compound & case & functional & remark & CQ(²⁵Mg) [MHz] & EFG asymmetry (Vxx − Vyy)/Vzz & N↑ − N↓ in the atom's Voronoi cell [electrons] & s-orbital spin population in the atom's PAW sphere [electrons] & atomic p spin population ρp (PAW sphere) [electrons] & d-orbital spin population in the atom's PAW sphere [electrons] \\
\hline
rock salt MgO & vacancy–Al complex (V(Mg)–Al(Mg)), charge 0, spin 1/2, about Cs symmetry, nucleus: Mg with 6 O at 2.04 to 2.14 Å, 2.14 Å from the atom with the most spin, mean of 2 alike & HSE06 hybrid DFT & HSE06, which gave the structure, may spread the hole too far; its structure isn't quite that of the measured centre & -3.45 & 0.79 & -0.005 & -0.001 & -0.001 & -0.001 \\